Simulation summary

LDA gives Al4N3Sb (P3m1) (at 3 GPa) a DOS near E_F (about ±0.2 eV) of 0.133 states/eV per atom.

HSE06 predicts that Zn₄SSe₃ (P3m1) (at a pressure of 4.5 GPa) has a min. optical phonon freq. at Γ (imag. as negative) of 42.10 1/cm.